Calculated properties

CuInGa4Se8 (P-42m, #111) / optB86b-vdW (remark: doubtful: it includes the strain energy of another functional's geometry) / E_form -0.52 eV/atom
VCd3 (Pm-3m, #221), -1.5% axial strain along [110] at fixed cross-section / GGA-PBEsol (remark: not the ground state) / computed band gap 0.00 eV
W2As3 (C2/m, #12) / PET-OMAD-S (machine-learned potential) / mean atomic volume 17.1 Å³/atom
Ca4Bi2O (I4/mmm, #139), +1.5% axial strain along [100] at fixed cross-section / GGA-PBEsol / reciprocal of the direction-averaged inverse hole effective mass 0.174 m₀ / E(ε) − E(0) 1.537 meV per atom / axial stress under uniaxial loading (tensile positive) 1.420 GPa
La2Zn3Si (Fmmm) / HISS / computed band gap 0.00 eV
TaW2S6 (Cm) / vdW-DF2 / computed band gap 0.00 eV
Mg4LaIn3 (P4/mmm) / GGA-PBEsol / wavenumber of the lowest-lying optical phonon at the Brillouin zone centre (negative if imaginary) 50.39 cm^-1
La2Pd3ZnSb4 (P-4m2, #115) / r²SCAN / E_form -0.85 eV/atom
C4H4As8 (P21/c) / rVV10 / me* 0.78 m₀
Pb2Cu2CoO2S2 (I4/mmm, #139) / r²SCAN (remark: doubtful: the cells may be in different spin or electronic states, so their differences needn't come from the stated change) / electronic density of states near the Fermi level (within about 0.2 eV) 0.320 states/eV per atom / spin polarisation of the electronic states near the Fermi level -52.29 % / largest on-site spin moment 1.750 Bohr magnetons
Lu2AsTe (P63/mmc, #194) / r²SCAN / cell parameter a 4.090 Å / c-axis length 13.82 Å / crystallographic density Dx 9.163 g/cc / mean nearest-neighbour (NN) spacing 2.861 Å
In3AlP2As2 (P3m1, #156) / LAK / mean atomic volume 26.7 Å³/atom
A15 Nb3Sn, (110) in-plane biaxial strain of -3% / r²SCAN+SOC / computed band gap 0.00 eV [expt.: unstrained Nb3Sn (A15, Pm-3n): band gap = 0 eV (a metal, no gap)]
PbSnS2 (Amm2, #38), under biaxial strain of +1% in the (001) plane, other dimensions fixed / HSE06 / computed band gap 1.23 eV [expt.: unstrained PbSnS2 (Pnma): optical gap = 1.05 eV]
NbMo2Ru3 (P-6m2) / SevenNet-0 (machine-learned potential) / mean atomic volume 15.4 Å³/atom
MnFeGe (Pmmn, #59), (001) in-plane biaxial strain of +1.6% / optB88-vdW / electronic density of states near the Fermi level (within about 0.2 eV) 0.585 states/eV per atom / spin polarisation of the electronic states near the Fermi level -43.11 % / largest on-site spin moment 2.817 Bohr magnetons
NaCP (Cm, #8), at a pressure of 0.5 GPa / HISS (remark: doubtful) / reciprocal of the direction-averaged inverse hole effective mass 1.553 m₀
Mg4IrNiIn2 (P-6m2, #187) / GGA-PBEsol / wavenumber of the lowest-lying optical phonon at the Brillouin zone centre (negative if imaginary) 65.49 cm^-1
Ta2VFe3 (R-3m, #166) / LDA / computed band gap 0.00 eV
BaCu2Si (Pmmn, #59) / HSE06 / electronic density of states near the Fermi level (within about 0.2 eV) 0.238 states/eV per atom
TiMoTaC3 (P3m1, #156), at a pressure of 4 GPa / r²SCAN / electronic density of states near the Fermi level (within about 0.2 eV) 0.380 states/eV per atom
CdIr2Ga2 (P4/mbm, #127) / GGA-PBEsol / electronic density of states near the Fermi level (within about 0.2 eV) 0.261 states/eV per atom
Ce2FeO4 (I4/mmm) / r²SCAN (remark: doubtful) / E_form -2.89 eV/atom
CuIrAl10 (Pmmm, #47) / r²SCAN / maximum first-shell Cu–neighbour separation r_max 2.843 Å